compound, space group, case, theory, remark, bulk modulus [GPa]
CoCuAl₃, I4mm, -, PET-OMat-S (machine-learned potential), doubtful: it relaxed to a cell whose proportions differ from the given one's by over 8%, 125
Mg₂Ir₂Ga₃, C2/m, -, PET-OMat-S (machine-learned potential), -, 89
CsNaInBi, R3m, -, PBEsol, -, 14
Cu₂CaSiS₃Se, Cm, -, MACE-MPA-0 (machine-learned potential), -, 60
ordered Mg₂SI₁.₅Br₀.₅, Cm, -, PET-OMat-S+D3(BJ) (machine-learned potential), -, 29
YNiAlGa, Cmc2₁, -, HSE06, -, 97
Sr2LuSbO6, C2/m, -, MACE-MPA-0 (machine-learned potential), -, 137
Ti₂NbMo₃, R3̄m, -, HSE06, -, 201
Sr3Lu2O5Te, P4/mmm, -, r2SCAN, -, 81
Hf₆CO₂, P3̄1m, -, r2SCAN, -, 180
Y₃Ru₂Au, P4/mmm, -, SG4, -, 113
NaO₂Cl, Cmcm, -, PBEsol, -, 22
Hf2LiNi3Al2, P3m1, -, MACE-MPA-0 (machine-learned potential), -, 123
SrCdO2, P4/mmm, -, PBEsol, -, 111
Ga4P3Bi, I-42m, -, PBEsol, -, 70
SrNi₂In₂, C2/m, -, PBEsol, -, 64
MgSc₂Se₄ (magnesium scandium selenide), I4̄, -, PBEsol, -, 22
Sc4BP2, I4/mmm, -, PET-OMAD-S (machine-learned potential), -, 88
BaCaAsBr, R3̄m, -, r2SCAN, -, 30
Ga₂TaBiO₈, Cmmm, pressure: 6 GPa, PBEsol, -, 223
Nb₃Cu, Pm3̄n, -, HSE06, -, 178
Co₃Ni₂, P4/mmm, -, r2SCAN, -, 217
Ta₂W₃Nb₂, R3̄m, -, HSE06, -, 246
Li₂CdSiS₂Se₂, C2, -, PET-MAD-S 1.6 (machine-learned potential), -, 41
Ag2MnTeO6, R3, -, SevenNet-0+D3(BJ) (machine-learned potential), -, 90
MoPt₄, I4/mmm, -, EAM (force field), -, 233
Mn₂Li₃Au₃, Pmmm, -, PBEsol, "not the ground state; doubtful: the k-mesh, or the interpolation on it, may be too coarse", 54
CaTl₂Bi₂, Cmcm, -, PET-MAD-S 1.6 (machine-learned potential), doubtful: it relaxed to a cell whose proportions differ from the given one's by over 8%, 29
Ti₅Ta, P6̄2m, -, PET-OMAD-S (machine-learned potential), -, 124
ZrVCu₂Ge₄, P4mm, -, PET-OMat-S (machine-learned potential), -, 121
LaLu₂O₄, Cmcm, -, PBEsol, -, 158
Cs2WCl4I2, I4/mmm, -, PET-MAD-S 1.6 (machine-learned potential), -, 12